Computed values

Within DFT (PBEsol), the (010) surface of PtNiSi2 (Pmc21) (11.7 Å film) is found to have a WF of 4.61 eV.
the (11-20) AlCu surface (R-3m) (8.3 Å thick film) was studied in RPBE, where its WF equals 4.36 eV.
The (0001) surface of corundum-type Ti2O3 (R-3c) (9.3 Å film) was studied in DFT (PBEsol), where its WF equals 3.17 eV. Experimentally, Ti2O3 (R-3c) has a work function of 3.9 eV (single crystal, (10-12) face, UHV cleaved).
the (1 1 0) CsCl-type TiRu surface (8.6 Å thick film) was studied in DFT (r2SCAN), where its WF equals 4.65 eV.
Within RPBE, the (1 1 0) wolfram surface (8.9 Å thick film) is found to have a WF of 4.70 eV. In experiments on the (110) surface of W (Im-3m), the work function is 5.25 eV (bcc, single crystal, (110) face, field emission retarding potential).
A (100) film of Pt2NiTe3 (about 8 Å thick (on the ordered crystal's own axes)) was studied in DFT (PBE), where its WF equals 4.72 eV.
the (1 1 0) copper surface (5.1 Å thick film) was studied in DFT (PBEsol), where its WF equals 4.53 eV. Experimentally, it has a work function of 4.7 eV (fcc, (110) face).
Within DFT (LDA), the (11-20) Zr2AlC MAX phase surface (8.2 Å thick film) is found to have a WF of 3.19 eV.